We ran r²SCAN+SOC on PtCuAl$_{4}$ [R$\bar{3}$m] and found that its density of states within about 0.2 eV of the Fermi energy is 0.334 states/eV per atom.
We ran WC on fcc Ni and found that its density of states within about 0.2 eV of the Fermi energy is 1.627 states/eV per atom, its average electron speed at the Fermi level is 2.903 10⁵ m/s, its spin polarization near the Fermi level is -78.97 % and its maximum site-projected spin moment is 0.665 μ_B. When Ni (Fm-3m) is measured, the ordered moment is 0.6 μB (fcc, for Ni, 0 K, neutron diffraction).
When NbWMo [P3m1] is calculated with DFT-PBE, the density of states within about 0.2 eV of the Fermi energy is 0.492 states/eV per atom and the average electron speed at the Fermi level is 7.649 10⁵ m/s.
When the (001) surface of rock-salt TaC [Fm-3m] (4.5 Å film) is calculated with DFT-PBEsol, the density of states within about 0.2 eV of the Fermi energy is 0.353 states/eV per atom.
We ran DFT-PBE on the (1 0 0) CuBiOTe surface [P4/nmm] (4.1 Å film) and found that its density of states within about 0.2 eV of the Fermi energy is 0.138 states/eV per atom.
When the (10$\bar{1}$0) HfN surface [P6$_{3}$/mmc] (5.4 Å film) is calculated with WC, the density of states within about 0.2 eV of the Fermi energy is 0.333 states/eV per atom.
We ran DFT-PBE on the (1 1 0) B2 FeRh surface (10.6 Å film) and found that its density of states within about 0.2 eV of the Fermi energy is 0.816 states/eV per atom, its spin polarization near the Fermi level is -68.70 % and its maximum site-projected spin moment is 3.267 μ_B.
We ran WC on the (0 0 1) rock-salt InN surface (4.6 Å film) and found that its density of states within about 0.2 eV of the Fermi energy is 0.097 states/eV per atom.
When the (001) surface of CrB-type CaSi [Cmcm] (7.7 Å film) is calculated with DFT-PBEsol, the density of states within about 0.2 eV of the Fermi energy is 0.493 states/eV per atom.
When the (11$\bar{2}$0) FeNi surface [P$\bar{6}$m2] (7.6 Å film) is calculated with DFT-PBE, the density of states within about 0.2 eV of the Fermi energy is 1.103 states/eV per atom, the spin polarization near the Fermi level is -66.07 % and the maximum site-projected spin moment is 2.949 μ_B.
We ran DFT-PBEsol on the (11$\bar{2}$0) ordered NiSb$_{0.5}$As$_{0.5}$ surface [P$\bar{6}$m2] (5.6 Å film) (remark: doubtful) and found that its density of states within about 0.2 eV of the Fermi energy is 0.720 states/eV per atom.
We ran DFT-PBEsol on the (0 1 0) ZrMoP$_{2}$ surface [Imm2] (5.1 Å film) and found that its density of states within about 0.2 eV of the Fermi energy is 0.742 states/eV per atom.
We ran DFT-PBEsol on the (1 1 0) MnFePdSi surface [F$\bar{4}$3m] (4.1 Å film) and found that its density of states within about 0.2 eV of the Fermi energy is 0.857 states/eV per atom, its spin polarization near the Fermi level is -11.03 % and its maximum site-projected spin moment is 3.448 μ_B.
When the (1 1 0) rock-salt HfC surface [Fm$\bar{3}$m] (9.8 Å film) is calculated with DFT-PBEsol, the density of states within about 0.2 eV of the Fermi energy is 0.321 states/eV per atom.
When the (0 1 0) PdNiGe$_{2}$ surface [P2$_{1}$/m] (5.3 Å film) is calculated with DFT-PBE, the density of states within about 0.2 eV of the Fermi energy is 0.441 states/eV per atom.
We ran DFT-r2SCAN on a thin (100)-oriented layer of CoNiCu (about 12 Å thick ({0001} on the underlying hexagonal axes), with Rh for the outermost Co) and found that its density of states within about 0.2 eV of the Fermi energy is 0.830 states/eV per atom, its spin polarization near the Fermi level is -53.61 % and its maximum site-projected spin moment is 1.925 μ_B.
We ran RPBE on the (1 1 0) TiMoSi$_{4}$ surface [F222] (8.2 Å film) and found that its density of states within about 0.2 eV of the Fermi energy is 0.517 states/eV per atom.
When a thin (0001)-oriented layer of Zn (about 7 Å thick, with Ga for the outermost Zn) is calculated with DFT-PBEsol, the density of states within about 0.2 eV of the Fermi energy is 0.426 states/eV per atom.
We ran DFT-PBEsol on the (0 0 1) rock-salt CdO surface (21.2 Å film) and found that its density of states within about 0.2 eV of the Fermi energy is 0.053 states/eV per atom.
When the (1 0 0) YRu$_{2}$Si$_{2}$ surface [I4/mmm] (6.2 Å film) is calculated with DFT-r2SCAN, the density of states within about 0.2 eV of the Fermi energy is 0.618 states/eV per atom.
When the (110) surface of MnPd2Li [Fm-3m] (8.5 Å film) is calculated with PW91 (remark: doubtful), the density of states within about 0.2 eV of the Fermi energy is 0.393 states/eV per atom.
We ran DFT-PBEsol on the (0 1 0) LiTi$_{2}$O$_{4}$ surface [Imm2] (6.0 Å film) (remark: doubtful) and found that its density of states within about 0.2 eV of the Fermi energy is 0.246 states/eV per atom.
When Ta$_{2}$NbC$_{3}$ [P$\bar{3}$m1] is calculated with DFT-PBE, the density of states within about 0.2 eV of the Fermi energy is 0.312 states/eV per atom, the shear modulus (VRH average) is 209.5 GPa, the Hill-averaged Young's modulus is 514.9 GPa, the C$_{11}$ is 582.8 GPa, the C$_{12}$ is 164.6 GPa and the C$_{13}$ is 202.2 GPa.
We ran DFT (LDA) on the (110) surface of Li2ZnGe [F-43m] (10.8 Å film) and found that its density of states within about 0.2 eV of the Fermi energy is 0.144 states/eV per atom.